Computed values

| Compound | Space group | Case | Theory | Remark | Result | measured |
|---|---|---|---|---|---|---|
| orthorhombic LaI3 | Cmcm | two-dimensional structure, thickness of 3 layers | rVV10 | - | ionization potential 6.0 eV | - |
| Ti3Co2Al3 | P-62m | (10-10) surface, 17.4 Å film | r²SCAN | - | density of states within about 0.2 eV of the Fermi level 0.659 states/eV per atom | - |
| (010) orthorhombic CoPuC2 surface | Amm2 | 6.7 Å thick | r²SCAN | doubtful: it includes the strain energy of another functional's geometry | surface energy 2.3 J/m² | - |
| (11-20) trigonal AlIn2NAs2 surface | P3m1 | 3.9 Å thick | r²SCAN+D3(BJ)-ATM | - | ionization potential 5.6 eV | - |
| cubic Bi2Rh3S2 | I2_13 | neutral S antisite on the Rh site (S_Rh), simulation box of 28 atoms | r²SCAN | - | largest shift of a host atom 0.475 Å | - |
| Sc4PtAu2Zn | R-3m | (11-20) surface, 11.7 Å film | vdW-DF2 | - | work function 4.0 eV | - |
| sodalite-type ZnO | - | neutral O vacancy (V_O), simulation box of 24 atoms | r²SCAN | - | median energy of the optical transitions 5.949 eV | - |
| (11-20) rhombohedral ordered Mg0.2Hg0.6Zn0.2Te surface | R3m | 4.5 Å thick | HSE06 | - | computed band gap 2.4 eV | - |
| (10-10) rhombohedral Al4NiLaGe2 surface | R-3m | 3.6 Å thick | r²SCAN | - | work function 4.3 eV | - |
| cubic Cu6YO8 | Fm-3m | neutral O vacancy (V_O), 60-atom cell, chemical potentials of the pure elements | BEEF-vdW | doubtful: it includes the strain energy of another functional's geometry | defect formation energy 1.8 eV | - |
| Fe2Ir | Cmcm | (001) surface, 4.0 Å film | PBEsol | not the ground state | mean distance to the nearest neighbour 2.514 Å; distance between the film's outermost nuclei 2.110 Å; shortest distance between two atoms 2.506 Å | - |
| rhombohedral ordered ScTe0.5S0.5 | R3m | neutral S antisite on the Te site (S_Te), 28-atom cell, chemical potentials of the pure elements | mBEEF | doubtful: it includes the strain energy of another functional's geometry | defect formation energy -1.0 eV | - |
| NaLi2BiBr6 | R3 | - | r²SCAN | - | lattice constant a 7.104 Å; lattice constant c 19.39 Å | - |
| rhombohedral NpO2F2 | R-3m | two-dimensional structure, 1 monolayer | rev-vdW-DF2 | - | net moment 0.2 μB per atom | - |
| (001) cubic InIr4Se8 surface | F-43m | 15.9 Å thick | MS-PBEl | doubtful: it includes the strain energy of another functional's geometry | surface energy 0.4 J/m² | - |
| (010) orthorhombic NiPt5GeSi2 surface | Amm2 | 11.5 Å thick | HISS | - | computed band gap 0.0 eV | - |
| Nb2Pt2S4TeSe3 | P1 | - | r²SCAN+D3(BJ) | - | mean distance from Te to its 3 nearest neighbours 2.763 Å | - |
| (100) tetragonal ordered PbSe0.5Te0.5 surface | I4_1/amd | 9.4 Å thick | HSE06 | - | mean distance to the nearest neighbour 3.056 Å; distance between the film's outermost nuclei 6.428 Å; shortest distance between two atoms 2.969 Å | - |
| tetragonal Ir5Mg2B2As | P4/mbm | Ga dopant on a B site (Ga_B), 1/12 substitution | rev-vdW-DF2 | doubtful: it includes the strain energy of another functional's geometry | substitution energy 1.7 eV | - |
| (110) tetragonal Mg3BN3 surface | P4/mmm | 10.9 Å thick | LDA | - | electron affinity 3.5 eV | - |
| chalcopyrite GaCuS2 | - | Li dopant on a Cu site (Li_Cu), 1/10 substitution | r²SCANh | - | computed widest gap near the Fermi level 2.149 eV; computed gap between filled and empty levels 2.149 eV | undoped GaCuS2 (chalcopyrite, I-42d): band gap = 2.53 eV (298 K, direct) |
| monoclinic CuIr3 | C2/m | neutral Cu antisite on the Ir site (Cu_Ir) (next to 4 Cu and 8 Ir), simulation box of 36 atoms | HSE06 | - | density of states within about 0.4 eV of the Fermi level 0.572 states/eV per atom | - |
| (001) tetragonal AgYS2 surface | P-42_1m | 16.3 Å thick | HSE06 | - | electron affinity 3.2 eV | - |
| (001) monoclinic W2P3 surface | C2/m | 7.6 Å thick | HSE06 | doubtful: it includes the strain energy of another functional's geometry | surface energy 2.0 J/m² | - |
| AlCu8 | - | film with its surfaces parallel to the (100) planes, film thickness ~8 Å, {110}-oriented with respect to the parent cubic axes, Ag in place of the outermost Cu | PBEsol | doubtful | work function 4.3 eV | - |
| Cd2SSe | I-42d | - | vdW-DF-cx | - | computed band gap 0.9 eV | - |
| monoclinic AlGaBN3 | Cc | neutral B vacancy (V_B), simulation box of 36 atoms | HSE06 | doubtful: the cell, or its vacuum, may be too small for this result | computed widest gap near the Fermi level 1.831 eV; computed gap between filled and empty levels 1.289 eV; net spin moment of the cell 1 μB; largest spin moment on one atom 0.572 μB | - |
| tetragonal Pb4CaS5 | I4/m | Al dopant on a Pb site (Al_Pb), 1/12 substitution | HSE06 | - | substitution energy 0.3 eV | - |
| hexagonal Ga3Rh2RuSc3 | P-62m | neutral Ga antisite on the Rh site (Ga_Rh), simulation box of 27 atoms | HSE06 | - | density of states within about 0.4 eV of the Fermi level 0.520 states/eV per atom | - |
| L21 GaCo2Fe | - | - | AM05 | - | density of states within about 0.4 eV of the Fermi level 0.548 states/eV per atom; spin polarisation near the Fermi level -19.97 %; largest spin moment on one atom 2.725 μB | - |
| Ca2Cu4Ga3Si | P-4m2 | Au substituting for Cu (site 1 of 3), 12.5% Au | HSE06 | - | density of states within about 0.4 eV of the Fermi level 0.336 states/eV per atom | - |
| trigonal ordered Hf0.5Ti0.5S0.25Se1.75 | P3m1 | Sc dopant on a Ti site (Sc_Ti) (site 2 of 2), 25% Sc substitution | LDA | doubtful: the average over energy may be far from the value at the Fermi level itself, and can even change the other way | density of states within about 0.4 eV of the Fermi level 0.298 states/eV per atom | - |